Computed values

r²SCAN+rVV10 run on hydroxylated monoclinic ZrO2(-111) facet bearing 4.5 bridging OH groups per square nanometer, HfCl4 adsorbed on a full inhibitor layer of acetylacetone (enol) (bound by Hacac + OH* → C5H7O2* + H2O; 3.0 per nm²), less one molecule per cell,, slab cell with a surface area of 1.33 nm² (remark: the reference layer relaxed to a lower form) finished: nearest-neighbour distance from the molecule's Cl to surface Zr = 2.82 Å, shortest distance from the molecule's Hf to an inhibitor's O = 2.23 Å, nearest-neighbour distance from the molecule's Hf to surface O = 2.22 Å, vertical position of the precursor's Hf atom relative to the topmost non-hydrogen atom of the unperturbed layer, positive above = -1.3 Å, Bader net charge of the adsorbate = -0.11 e